Relaxed structures from a DFT study of Sb substituting for Si at the coincidence interface of C54 TiSi2(001) with bcc Ta(110)

They can include metastable forms and reference structures, such as a clean host or a free molecule. Learned potentials proposed many of the starting structures, and made any amorphous part.

A slab (SbSi71Ta60Ti36), relaxed in r2SCAN with the first 33 atoms held:
168
Lattice="7.1153 4.1324 0 -7.2 12.3972 0 0 0 33.49" pbc="T T F"
Ta 2.035 4.507 12.971
Ta -0.79 9.544 13.303
Ta -2.353 11.867 13.297
Ta -1.022 14.981 13.343
Ta 0.564 1.54 13.354
Ta 3.406 1.986 13.377
Ta -0.773 4.052 13.422
Ta 4.842 4.965 13.412
Ta -2.115 6.433 13.356
Ta 0.659 7.025 13.376
Ta 3.507 7.469 13.354
Ta -3.633 8.828 13.431
Ta 0.491 12.584 13.43
Ta 2.095 10.055 13.56
Ta -5.242 11.346 13.56
Si 4.44 3.232 15.46
Si -0.367 5.791 15.47
Si -2.848 10.268 15.456
Si -0.292 11.151 15.455
Si 2.057 1.671 15.593
Ti 2.036 4.512 15.587
Si -3.042 7.256 15.608
Si 2.013 7.353 15.588
Si -0.079 14.169 15.589
Si -0.278 2.968 15.663
Ti 6.833 4.409 15.73
Si 4.355 6.055 15.655
Ti -0.439 8.493 15.702
Ti 4.353 8.743 15.731
Ti -2.695 12.928 15.699
Ti 1.993 12.774 15.815
Si 1.973 9.988 16.05
Si -5.097 11.433 16.051
Ta 1.314 2.972 6.508
Ta 4.163 3.527 6.511
Ta -0.099 5.486 6.513
Ta 2.75 6.041 6.508
Ta 5.59 6.573 6.518
Ta -1.557 7.955 6.532
Ta 1.311 8.522 6.531
Ta 4.16 9.089 6.517
Ta -2.995 10.424 6.543
Ta -0.142 10.983 6.543
Ta 2.704 11.539 6.54
Ta -4.448 12.887 6.529
Ta -1.579 13.453 6.53
Ta 1.275 14.002 6.538
Ta -0.18 16.454 6.515
Ta 0.605 1.456 8.72
Ta -0.818 3.963 8.709
Ta 2.033 4.506 8.686
Ta 4.882 5.051 8.708
Ta -2.239 6.445 8.746
Ta 0.606 7.007 8.72
Ta 3.459 7.557 8.721
Ta -0.834 9.474 8.749
Ta -2.303 11.934 8.747
Ta -3.742 14.402 8.717
Ta -0.898 14.964 8.743
Ta -3.698 8.911 8.771
Ta 2.022 10.036 8.767
Ta -5.159 11.373 8.764
Ta 0.561 12.497 8.77
Ta 1.278 2.922 10.995
Ta 4.162 3.523 11.012
Ta 6.998 4.079 11.043
Ta -0.098 5.489 11.017
Ta 2.787 6.09 10.993
Ta 5.591 6.574 11.049
Ta -1.533 7.944 11.043
Ta 4.183 9.068 11.049
Ta -1.604 13.463 11.036
Ta 1.332 8.558 11.071
Ta -3.012 10.414 11.061
Ta -0.126 10.993 11.063
Ta 2.705 11.528 11.111
Ta -4.469 12.851 11.068
Ta 1.272 14.013 11.108
Si 3.287 3.851 17.744
Si 0.79 5.178 17.746
Ti 0.88 2.435 17.834
Si -1.466 3.816 17.814
Si 5.543 5.213 17.807
Ti -1.56 6.551 17.763
Ti 3.196 6.595 17.831
Si 0.837 7.952 17.816
Si -1.627 9.283 17.808
Si -1.503 12.129 17.794
Si -3.968 13.466 17.817
Ti -1.57 14.87 17.75
Si -3.9 7.971 17.904
Si 3.202 9.299 17.949
Ti 0.725 10.724 17.95
Si -6.332 12.125 17.946
Si 0.767 13.45 17.895
Ti -3.856 10.694 17.955
Si 5.644 3.849 19.942
Si -1.503 7.95 19.946
Si -1.617 13.472 19.929
Si 0.831 1.085 20.009
Ti 3.225 2.471 19.964
Si 0.89 3.864 19.961
Si -1.582 5.17 19.959
Si 3.172 5.167 19.951
Ti 0.842 6.556 19.968
Ti 5.587 6.58 19.976
Si 3.246 7.951 20.019
Si -3.962 9.302 20.042
Si 0.793 9.275 19.998
Ti -1.563 10.711 19.963
Ti 3.194 10.705 20.02
Si -3.915 12.138 20.005
Si 0.839 12.114 20.02
Ti 0.81 14.842 20.015
Si -0.298 1.794 22.099
Si 2.005 3.16 22.137
Ti -0.343 4.527 22.123
Ti 4.421 4.517 22.093
Si -2.674 5.898 22.134
Si 2.078 5.901 22.147
Si -0.391 7.232 22.12
Si 4.365 7.241 22.137
Ti -2.72 8.625 22.131
Ti 2.005 8.627 22.133
Si -5.078 10.041 22.128
Si -0.346 10.024 22.089
Si -2.791 11.384 22.109
Si 1.962 11.405 22.099
Ti -5.152 12.784 22.12
Ti -0.394 12.79 22.092
Si -2.742 14.164 22.078
Si -0.444 15.509 22.085
Si 4.394 3.097 24.204
Ti 6.824 4.484 24.202
Si -2.931 7.245 24.248
Ti -0.296 8.691 24.233
Si 2.049 10.095 24.216
Si -0.386 11.396 24.207
Ti 2.002 12.783 24.24
Si -0.322 14.165 24.228
Si 2.077 1.771 24.261
Si -0.32 3.134 24.25
Si -0.279 5.934 24.262
Si 4.471 5.865 24.253
Si 1.975 7.244 24.309
Ti 4.347 8.619 24.326
Si -2.684 10.009 24.282
Si -5.155 11.382 24.274
Ti -2.757 12.786 24.251
Ti 2.009 4.545 24.395
Si -1.841 6.213 26.09
Si -1.504 3.481 26.315
Si 2.446 8.846 26.26
Si -1.449 12.015 26.298
Ti -1.588 14.742 26.34
Ti 0.795 2.312 26.402
Si 3.399 3.69 26.386
Si 5.644 5.011 26.382
Ti 3.304 6.451 26.398
Ti 0.42 7.238 26.413
Si -1.565 9.407 26.435
Ti -3.889 10.696 26.385
Ti 0.796 10.744 26.375
Si -6.344 12.012 26.391
Si -4.076 13.457 26.369
Si 0.8 13.495 26.403
Si -4.21 8.117 26.613
Sb 1.295 4.807 27.527

A slab (SbSi71Ta60Ti36), relaxed in r2SCAN with the first 33 atoms held:
168
Lattice="7.1153 4.1324 0 -7.2 12.3972 0 0 0 33.49" pbc="T T F"
Ta 2.035 4.507 12.971
Ta -0.79 9.544 13.303
Ta -2.353 11.867 13.297
Ta -1.022 14.981 13.343
Ta 0.564 1.54 13.354
Ta 3.406 1.986 13.377
Ta -0.773 4.052 13.422
Ta 4.842 4.965 13.412
Ta -2.115 6.433 13.356
Ta 0.659 7.025 13.376
Ta 3.507 7.469 13.354
Ta -3.633 8.828 13.431
Ta 0.491 12.584 13.43
Ta 2.095 10.055 13.56
Ta -5.242 11.346 13.56
Si 4.44 3.232 15.46
Si -0.367 5.791 15.47
Si -2.848 10.268 15.456
Si -0.292 11.151 15.455
Si 2.057 1.671 15.593
Ti 2.036 4.512 15.587
Si -3.042 7.256 15.608
Si 2.013 7.353 15.588
Si -0.079 14.169 15.589
Si -0.278 2.968 15.663
Ti 6.833 4.409 15.73
Si 4.355 6.055 15.655
Ti -0.439 8.493 15.702
Ti 4.353 8.743 15.731
Ti -2.695 12.928 15.699
Ti 1.993 12.774 15.815
Si 1.973 9.988 16.05
Si -5.097 11.433 16.051
Ta 1.314 2.973 6.507
Ta 4.163 3.528 6.511
Ta -0.099 5.486 6.513
Ta 2.75 6.041 6.507
Ta 5.59 6.573 6.518
Ta -1.557 7.956 6.532
Ta 1.312 8.522 6.531
Ta 4.16 9.089 6.516
Ta -2.995 10.424 6.543
Ta -0.142 10.983 6.543
Ta 2.704 11.54 6.54
Ta -4.447 12.887 6.529
Ta -1.579 13.453 6.53
Ta 1.275 14.002 6.538
Ta -0.18 16.454 6.515
Ta 0.605 1.457 8.719
Ta -0.818 3.963 8.709
Ta 2.032 4.507 8.686
Ta 4.882 5.051 8.707
Ta -2.239 6.445 8.746
Ta 0.606 7.007 8.72
Ta 3.459 7.557 8.721
Ta -0.834 9.474 8.749
Ta -2.303 11.934 8.747
Ta -3.742 14.402 8.717
Ta -0.898 14.964 8.743
Ta -3.698 8.911 8.771
Ta 2.022 10.036 8.766
Ta -5.159 11.373 8.764
Ta 0.561 12.497 8.77
Ta 1.278 2.923 10.995
Ta 4.162 3.523 11.012
Ta 6.998 4.079 11.043
Ta -0.097 5.489 11.016
Ta 2.788 6.09 10.993
Ta 5.591 6.575 11.049
Ta -1.533 7.944 11.042
Ta 4.183 9.069 11.049
Ta -1.605 13.463 11.036
Ta 1.333 8.558 11.071
Ta -3.012 10.414 11.061
Ta -0.126 10.994 11.063
Ta 2.705 11.528 11.111
Ta -4.469 12.851 11.068
Ta 1.272 14.013 11.108
Si 3.288 3.856 17.735
Si 0.79 5.179 17.733
Ti -1.569 14.87 17.75
Ti 0.883 2.432 17.827
Si -1.467 3.818 17.819
Si 5.544 5.218 17.811
Ti -1.557 6.553 17.763
Ti 3.196 6.6 17.832
Si 0.838 7.958 17.813
Si -1.628 9.285 17.801
Si -1.502 12.125 17.788
Si -3.966 13.46 17.808
Si -3.901 7.967 17.912
Si -6.333 12.121 17.947
Si 0.766 13.445 17.902
Si 3.202 9.304 17.956
Ti -3.857 10.687 17.952
Ti 0.727 10.725 17.956
Ti 3.228 2.473 19.939
Si 5.642 3.849 19.942
Si 0.894 3.865 19.934
Si 3.172 5.174 19.948
Ti 0.837 6.555 19.944
Si -1.512 7.958 19.946
Si -1.608 13.469 19.924
Si 0.832 1.088 20.004
Si -1.597 5.182 19.97
Ti 5.581 6.586 19.988
Si 3.245 7.956 20.035
Si 0.793 9.271 20.006
Ti -1.554 10.709 19.954
Ti 3.191 10.703 20.038
Si -3.913 12.137 19.989
Si 0.855 12.112 20.035
Ti 0.813 14.841 20.021
Si -3.955 9.298 20.051
Si -2.74 14.191 22.048
Si -0.302 1.783 22.102
Si 2.002 3.146 22.099
Ti -0.337 4.506 22.086
Ti 4.411 4.529 22.09
Si 2.059 5.913 22.115
Si -0.384 7.248 22.074
Si -5.084 10.019 22.14
Si -0.341 10.042 22.098
Si -2.789 11.376 22.07
Si 1.972 11.389 22.146
Ti -5.138 12.779 22.104
Ti -0.398 12.789 22.1
Si -0.444 15.525 22.089
Si -2.676 5.901 22.193
Si 4.36 7.267 22.183
Ti -2.729 8.607 22.154
Ti 2.012 8.646 22.16
Si -0.405 5.912 24.132
Si 2.122 1.767 24.236
Si 4.37 3.12 24.211
Ti 6.811 4.502 24.211
Ti -0.339 8.691 24.227
Si -0.439 11.408 24.231
Ti -2.756 12.799 24.168
Si -0.343 14.179 24.227
Si -0.324 3.114 24.254
Ti 1.993 4.541 24.314
Si 4.454 5.865 24.281
Si 1.917 7.23 24.306
Si -2.721 10.046 24.258
Si 2.066 10.117 24.288
Si -5.162 11.384 24.256
Ti 1.992 12.771 24.279
Si -2.72 7.231 24.413
Ti 4.337 8.63 24.439
Ti 0.09 6.981 26.276
Si 2.108 8.746 26.295
Si -1.729 9.299 26.348
Si -1.613 12.104 26.33
Ti -1.59 14.826 26.348
Ti 0.929 2.291 26.381
Si 3.325 3.752 26.415
Si 5.637 5.031 26.427
Ti 3.248 6.49 26.422
Ti -3.933 10.733 26.407
Ti 0.683 10.805 26.397
Si -6.327 12.017 26.354
Si -3.879 13.425 26.355
Si 0.742 13.573 26.405
Si -1.336 3.325 26.454
Si -4.342 8.212 26.721
Si 1.301 4.765 26.971
Sb -2.622 5.278 27.416

A slab (SbSi71Ta60Ti36), relaxed in r2SCAN with the first 33 atoms held:
168
Lattice="7.1153 4.1324 0 -7.2 12.3972 0 0 0 33.49" pbc="T T F"
Ta 2.035 4.507 12.971
Ta -0.79 9.544 13.303
Ta -2.353 11.867 13.297
Ta -1.022 14.981 13.343
Ta 0.564 1.54 13.354
Ta 3.406 1.986 13.377
Ta -0.773 4.052 13.422
Ta 4.842 4.965 13.412
Ta -2.115 6.433 13.356
Ta 0.659 7.025 13.376
Ta 3.507 7.469 13.354
Ta -3.633 8.828 13.431
Ta 0.491 12.584 13.43
Ta 2.095 10.055 13.56
Ta -5.242 11.346 13.56
Si 4.44 3.232 15.46
Si -0.367 5.791 15.47
Si -2.848 10.268 15.456
Si -0.292 11.151 15.455
Si 2.057 1.671 15.593
Ti 2.036 4.512 15.587
Si -3.042 7.256 15.608
Si 2.013 7.353 15.588
Si -0.079 14.169 15.589
Si -0.278 2.968 15.663
Ti 6.833 4.409 15.73
Si 4.355 6.055 15.655
Ti -0.439 8.493 15.702
Ti 4.353 8.743 15.731
Ti -2.695 12.928 15.699
Ti 1.993 12.774 15.815
Si 1.973 9.988 16.05
Si -5.097 11.433 16.051
Ta 1.315 2.972 6.507
Ta 4.163 3.527 6.511
Ta -0.099 5.486 6.513
Ta 2.75 6.041 6.508
Ta 5.59 6.573 6.518
Ta -1.557 7.955 6.532
Ta 1.311 8.522 6.531
Ta 4.16 9.088 6.516
Ta -2.995 10.424 6.543
Ta -0.142 10.983 6.543
Ta 2.704 11.539 6.54
Ta -4.447 12.886 6.529
Ta -1.579 13.453 6.53
Ta 1.275 14.001 6.538
Ta -0.18 16.454 6.515
Ta 0.606 1.456 8.719
Ta -0.817 3.963 8.709
Ta 2.033 4.506 8.686
Ta 4.882 5.051 8.707
Ta -2.239 6.444 8.746
Ta 0.606 7.007 8.72
Ta 3.459 7.557 8.721
Ta -0.834 9.474 8.749
Ta -2.303 11.934 8.747
Ta -3.742 14.402 8.717
Ta -0.898 14.964 8.743
Ta -3.698 8.911 8.771
Ta 2.022 10.036 8.767
Ta -5.159 11.373 8.764
Ta 0.561 12.496 8.77
Ta 1.279 2.922 10.995
Ta 4.162 3.523 11.012
Ta 6.998 4.079 11.043
Ta -0.097 5.489 11.016
Ta 2.787 6.09 10.993
Ta 5.591 6.574 11.049
Ta -1.533 7.944 11.042
Ta 4.183 9.068 11.049
Ta -1.605 13.462 11.037
Ta 1.333 8.557 11.07
Ta -3.012 10.414 11.061
Ta -0.126 10.993 11.063
Ta 2.705 11.528 11.111
Ta -4.468 12.851 11.068
Ta 1.272 14.013 11.108
Si 3.286 3.854 17.742
Si 0.788 5.176 17.748
Ti -1.567 14.872 17.75
Ti 0.881 2.436 17.84
Si -1.467 3.811 17.818
Si 5.541 5.214 17.81
Ti -1.561 6.547 17.763
Ti 3.195 6.593 17.831
Si 0.839 7.949 17.817
Si -1.628 9.278 17.804
Si -1.503 12.127 17.79
Si -3.964 13.467 17.813
Si -3.902 7.966 17.902
Ti -3.852 10.693 17.947
Si -6.33 12.129 17.947
Si 0.77 13.451 17.894
Si 3.2 9.296 17.95
Ti 0.724 10.719 17.952
Si 5.646 3.849 19.943
Si 3.167 5.167 19.949
Si -1.498 7.945 19.944
Si -1.612 13.472 19.925
Si 0.826 1.088 20.02
Ti 3.224 2.475 19.954
Si 0.888 3.864 19.976
Si -1.575 5.162 19.964
Ti 0.837 6.554 19.973
Ti 5.585 6.579 19.985
Si 3.244 7.948 20.024
Si -3.963 9.305 20.027
Si 0.788 9.27 20.004
Ti -1.557 10.703 19.955
Ti 3.195 10.701 20.019
Si -3.914 12.139 19.99
Si 0.835 12.116 20.016
Ti 0.807 14.847 20.014
Si -0.29 1.807 22.132
Si 2.003 3.145 22.144
Ti 4.424 4.529 22.09
Si -2.677 5.871 22.13
Si 2.057 5.882 22.144
Si -0.394 7.226 22.136
Si 4.355 7.249 22.147
Ti -2.728 8.624 22.102
Ti 2 8.624 22.138
Si -5.088 10.028 22.112
Si -0.347 10.018 22.116
Si -2.781 11.375 22.072
Si 1.944 11.39 22.087
Ti -5.124 12.791 22.114
Ti -0.396 12.787 22.094
Si -2.732 14.197 22.052
Si -0.431 15.537 22.098
Ti -0.355 4.515 22.154
Si 4.421 3.112 24.209
Ti 6.862 4.505 24.242
Si 4.477 5.88 24.246
Si -2.996 7.242 24.156
Si -2.704 10.017 24.244
Si 2.009 10.095 24.226
Si -5.104 11.371 24.242
Si -0.427 11.402 24.233
Ti -2.726 12.793 24.162
Ti 1.97 12.768 24.224
Si -0.308 14.176 24.22
Si 2.154 1.756 24.277
Si -0.352 3.124 24.346
Si -0.283 5.895 24.28
Si 1.989 7.233 24.276
Ti -0.306 8.656 24.288
Ti 2.016 4.521 24.393
Ti 4.338 8.637 24.369
Si -1.897 6.627 26.073
Si 2.347 8.838 26.247
Si -6.187 11.967 26.347
Si -1.575 12.15 26.335
Ti -1.501 14.832 26.337
Ti 0.909 2.295 26.396
Si 3.5 3.715 26.445
Si 5.612 5.149 26.351
Ti 3.267 6.463 26.379
Ti 0.555 6.931 26.407
Si -1.618 9.418 26.388
Ti -3.884 10.67 26.397
Ti 0.729 10.769 26.393
Si -3.827 13.393 26.388
Si 0.811 13.492 26.389
Si -4.159 8.061 26.557
Sb -1.504 3.714 26.992
Si 1.557 4.685 27.126
